First-principles data

GGA-PBE predicts that Sn4Ge3C (P-43m) has a D(E) averaged from about 0.4 eV below to about 0.4 eV above EF of 0.176 states/eV per atom and a ΔH_mix relative to SnGe (F-43m) and SnC (F-43m) of 148.8 meV/atom.